Calculated properties

Formula  Case  Theory  Remark  Bader effective charge of iridium in the ground state [e]  Bader charge of Ir with the core hole (hole charge included) [e]
bare Ir(111)  surface Ir atom (bonded to 9 Ir, and to Cl of the adsorbate; level with the adsorbate-free surface's top heavy atom; one of 2 alike) beside intact adsorbed BCl3, coverage 0.98 per nm²  r²SCAN on r²SCAN+rVV10 geometries  at best metastable, as a reacted form is lower  0.08  -0.08